First-principles data

MnFePd₃Ni₃ (#99), point defect Cu_Mn, 1 in every 4 substituted by GGA-PBEsol => energy of substitution 0.43 eV
Ca2La2Ir (P2/m), Pt substituting for Ir, 1 in 6 by HSE => energy of substitution -0.67 eV
NiAs-type ScTe, point defect Cd_Sc, 1 in every 24 substituted by HSE => energy of substitution 1.88 eV
Si4CGe3 (I-42m), P substituting for C, 1 in 8 by GGA-PBEsol (remark: doubtful) => energy of substitution -0.63 eV